[DFT (PBEsol)] CsKCa2As2 in P4mm: volume = 34.4 Å³ per atom
[DFT (PBEsol)] Y4PtGa3 in #44, at 1.5 GPa: computed band gap = 0.00 eV
[LDA+SOC] Mg2Sc3MnS8 in R-3m: density of states within about 0.4 eV of the Fermi level = 0.223 states/eV per atom, largest spin moment on one atom = 3.513 μB, largest orbital moment on one atom, in size = 0.002 μB
[mBEEF] magnesium indium oxide (MgIn2O4) in #64: hole mass (harmonic mean over directions) = 0.771 m_e